First-principles data

We ran HSEsol on a (110)-oriented film of Au8Ag (~12 Å thick ({100} of the parent cubic lattice), outermost Au replaced by Pt) and found that its electronic DOS in a window of about ±0.2 eV centered on the Fermi energy is 0.368 states/eV per atom.